Simulation summary

According to DFT-r2SCAN, ScTa2Al4 (space group I4/mmm) has a heat of formation of -0.39 eV atom⁻¹.